DFT-r2SCAN run on Ba2Pd5Au5 in Pmmm, no. 47 finished: plasma energy ħω_p = 3.67 eV, rms electron group velocity at EF = 6.94 ×10⁵ m/s, ρ0 × λ = 27.7 ×10⁻¹⁶ Ω m², minimum plasma energy ħω_p = 2.71 eV, highest plasma frequency ωp in any direction = 5.08 eV, resistivity scaling figure of merit ρλ for the best axis = 16.0 ×10⁻¹⁶ Ω m²
DFT-r2SCAN run on Au7Ga in Fm-3m, no. 225 finished: plasma energy ħω_p = 6.69 eV, rms electron group velocity at EF = 9.26 ×10⁵ m/s, ρ0 × λ = 10.8 ×10⁻¹⁶ Ω m²
DFT-r2SCAN run on La2Ir3AuGe4 in P-4m2, no. 115 finished: plasma energy ħω_p = 4.00 eV, rms electron group velocity at EF = 5.01 ×10⁵ m/s, ρ0 × λ = 16.0 ×10⁻¹⁶ Ω m², minimum plasma energy ħω_p = 1.84 eV, highest plasma frequency ωp in any direction = 4.72 eV, resistivity scaling figure of merit ρλ for the best axis = 11.5 ×10⁻¹⁶ Ω m²
DFT-r2SCAN run on NiTeS2 in R-3m finished: plasma energy ħω_p = 3.63 eV, rms electron group velocity at EF = 4.66 ×10⁵ m/s, ρ0 × λ = 18.9 ×10⁻¹⁶ Ω m², minimum plasma energy ħω_p = 3.17 eV, highest plasma frequency ωp in any direction = 3.85 eV, resistivity scaling figure of merit ρλ for the best axis = 17.7 ×10⁻¹⁶ Ω m²
DFT-r2SCAN run on HfZrTiNiPd3As4 in Pm finished: plasma energy ħω_p = 0.83 eV, rms electron group velocity at EF = 2.21 ×10⁵ m/s, ρ0 × λ = 168 ×10⁻¹⁶ Ω m², minimum plasma energy ħω_p = 0.59 eV, highest plasma frequency ωp in any direction = 1.00 eV, resistivity scaling figure of merit ρλ for the best axis = 109 ×10⁻¹⁶ Ω m²
DFT-r2SCAN run on AgCrUS4 in Imma, no. 74 finished: plasma energy ħω_p = 0.33 eV, rms electron group velocity at EF = 1.38 ×10⁵ m/s, ρ0 × λ = 710 ×10⁻¹⁶ Ω m², minimum plasma energy ħω_p = 0.26 eV, highest plasma frequency ωp in any direction = 0.43 eV, resistivity scaling figure of merit ρλ for the best axis = 409 ×10⁻¹⁶ Ω m²
DFT-r2SCAN run on CrFe2Rh9 in P4/mmm, no. 123 finished: plasma energy ħω_p = 5.09 eV, rms electron group velocity at EF = 4.05 ×10⁵ m/s, ρ0 × λ = 8.55 ×10⁻¹⁶ Ω m², minimum plasma energy ħω_p = 4.71 eV, highest plasma frequency ωp in any direction = 5.27 eV, resistivity scaling figure of merit ρλ for the best axis = 8.04 ×10⁻¹⁶ Ω m²
r2SCAN+rVV10 run on Ag2SnSbSe4 in I4/mmm, no. 139 finished: plasma energy ħω_p = 3.84 eV, rms electron group velocity at EF = 5.79 ×10⁵ m/s, ρ0 × λ = 19.9 ×10⁻¹⁶ Ω m², minimum plasma energy ħω_p = 3.75 eV, highest plasma frequency ωp in any direction = 3.88 eV, resistivity scaling figure of merit ρλ for the best axis = 19.5 ×10⁻¹⁶ Ω m²
DFT-r2SCAN run on VPd5Pt4 in C2/m finished: plasma energy ħω_p = 3.91 eV, rms electron group velocity at EF = 3.13 ×10⁵ m/s, ρ0 × λ = 11.6 ×10⁻¹⁶ Ω m², minimum plasma energy ħω_p = 2.67 eV, highest plasma frequency ωp in any direction = 5.12 eV, resistivity scaling figure of merit ρλ for the best axis = 7.65 ×10⁻¹⁶ Ω m²
DFT-r2SCAN run on Ca2PdAg6 in C2/m finished: plasma energy ħω_p = 5.47 eV, rms electron group velocity at EF = 8.46 ×10⁵ m/s, ρ0 × λ = 14.4 ×10⁻¹⁶ Ω m², minimum plasma energy ħω_p = 5.13 eV, highest plasma frequency ωp in any direction = 5.89 eV, resistivity scaling figure of merit ρλ for the best axis = 12.4 ×10⁻¹⁶ Ω m²
DFT-r2SCAN run on CuAgZn2 in P4/mmm, no. 123 finished: plasma energy ħω_p = 8.82 eV, rms electron group velocity at EF = 13.6 ×10⁵ m/s, ρ0 × λ = 8.85 ×10⁻¹⁶ Ω m², minimum plasma energy ħω_p = 8.32 eV, highest plasma frequency ωp in any direction = 9.06 eV, resistivity scaling figure of merit ρλ for the best axis = 8.37 ×10⁻¹⁶ Ω m²
DFT-r2SCAN run on MnAu4Bi in P4/mmm, no. 123 finished: plasma energy ħω_p = 6.07 eV, rms electron group velocity at EF = 9.43 ×10⁵ m/s, ρ0 × λ = 13.2 ×10⁻¹⁶ Ω m², minimum plasma energy ħω_p = 5.33 eV, highest plasma frequency ωp in any direction = 6.41 eV, resistivity scaling figure of merit ρλ for the best axis = 11.8 ×10⁻¹⁶ Ω m²
DFT-r2SCAN run on Sc3CoGe2 in Pnma, no. 62 finished: plasma energy ħω_p = 1.29 eV, rms electron group velocity at EF = 1.66 ×10⁵ m/s, ρ0 × λ = 52.0 ×10⁻¹⁶ Ω m², minimum plasma energy ħω_p = 0.90 eV, highest plasma frequency ωp in any direction = 1.65 eV, resistivity scaling figure of merit ρλ for the best axis = 33.4 ×10⁻¹⁶ Ω m²
DFT-r2SCAN run on Mg8CuIn2 in Immm finished: plasma energy ħω_p = 5.38 eV, rms electron group velocity at EF = 8.42 ×10⁵ m/s, ρ0 × λ = 15.2 ×10⁻¹⁶ Ω m², minimum plasma energy ħω_p = 5.17 eV, highest plasma frequency ωp in any direction = 5.50 eV, resistivity scaling figure of merit ρλ for the best axis = 14.9 ×10⁻¹⁶ Ω m²
r2SCAN+rVV10 run on CaAgSb2 in P4/nmm, no. 129 finished: plasma energy ħω_p = 4.27 eV, rms electron group velocity at EF = 5.92 ×10⁵ m/s, ρ0 × λ = 17.3 ×10⁻¹⁶ Ω m², minimum plasma energy ħω_p = 3.56 eV, highest plasma frequency ωp in any direction = 4.59 eV, resistivity scaling figure of merit ρλ for the best axis = 15.7 ×10⁻¹⁶ Ω m²
DFT-r2SCAN run on ZrIr5 in Cmmm finished: plasma energy ħω_p = 5.25 eV, rms electron group velocity at EF = 4.26 ×10⁵ m/s, ρ0 × λ = 8.57 ×10⁻¹⁶ Ω m², minimum plasma energy ħω_p = 3.74 eV, highest plasma frequency ωp in any direction = 5.99 eV, resistivity scaling figure of merit ρλ for the best axis = 6.79 ×10⁻¹⁶ Ω m²
r2SCAN+rVV10 run on In2SnSb3 in Cc, no. 9 finished: plasma energy ħω_p = 1.83 eV, rms electron group velocity at EF = 3.65 ×10⁵ m/s, ρ0 × λ = 57.1 ×10⁻¹⁶ Ω m², minimum plasma energy ħω_p = 1.38 eV, highest plasma frequency ωp in any direction = 2.18 eV, resistivity scaling figure of merit ρλ for the best axis = 42.4 ×10⁻¹⁶ Ω m²
DFT-r2SCAN run on YZr3 in Cmcm, no. 63 finished: plasma energy ħω_p = 2.98 eV, rms electron group velocity at EF = 3.76 ×10⁵ m/s, ρ0 × λ = 23.1 ×10⁻¹⁶ Ω m², minimum plasma energy ħω_p = 2.21 eV, highest plasma frequency ωp in any direction = 3.38 eV, resistivity scaling figure of merit ρλ for the best axis = 18.4 ×10⁻¹⁶ Ω m²
DFT-r2SCAN run on SrCuGe2 in Cmcm, no. 63 finished: plasma energy ħω_p = 4.59 eV, rms electron group velocity at EF = 7.14 ×10⁵ m/s, ρ0 × λ = 17.8 ×10⁻¹⁶ Ω m², minimum plasma energy ħω_p = 2.76 eV, highest plasma frequency ωp in any direction = 5.63 eV, resistivity scaling figure of merit ρλ for the best axis = 12.1 ×10⁻¹⁶ Ω m²
DFT-r2SCAN run on AuCu3-type LuPt3 finished: plasma energy ħω_p = 4.93 eV, rms electron group velocity at EF = 4.46 ×10⁵ m/s, ρ0 × λ = 10.4 ×10⁻¹⁶ Ω m²
DFT-r2SCAN run on TiCrGaC in P-3m1, no. 164 finished: plasma energy ħω_p = 3.25 eV, rms electron group velocity at EF = 3.84 ×10⁵ m/s, ρ0 × λ = 18.8 ×10⁻¹⁶ Ω m², minimum plasma energy ħω_p = 0.50 eV, highest plasma frequency ωp in any direction = 3.97 eV, resistivity scaling figure of merit ρλ for the best axis = 12.6 ×10⁻¹⁶ Ω m²
DFT-r2SCAN run on Ni2RhZn3 in Cmmm, no. 65 finished: plasma energy ħω_p = 5.00 eV, rms electron group velocity at EF = 6.75 ×10⁵ m/s, ρ0 × λ = 14.4 ×10⁻¹⁶ Ω m², minimum plasma energy ħω_p = 4.57 eV, highest plasma frequency ωp in any direction = 5.22 eV, resistivity scaling figure of merit ρλ for the best axis = 12.2 ×10⁻¹⁶ Ω m²
DFT-r2SCAN run on Y8RhPt5 in I-4, no. 82 finished: plasma energy ħω_p = 2.78 eV, rms electron group velocity at EF = 3.78 ×10⁵ m/s, ρ0 × λ = 28.2 ×10⁻¹⁶ Ω m², minimum plasma energy ħω_p = 2.66 eV, highest plasma frequency ωp in any direction = 2.84 eV, resistivity scaling figure of merit ρλ for the best axis = 27.7 ×10⁻¹⁶ Ω m²
DFT-r2SCAN run on Sr2MgCu4Si3 in P-4m2, no. 115 finished: plasma energy ħω_p = 4.63 eV, rms electron group velocity at EF = 6.44 ×10⁵ m/s, ρ0 × λ = 15.9 ×10⁻¹⁶ Ω m², minimum plasma energy ħω_p = 4.37 eV, highest plasma frequency ωp in any direction = 4.75 eV, resistivity scaling figure of merit ρλ for the best axis = 15.0 ×10⁻¹⁶ Ω m²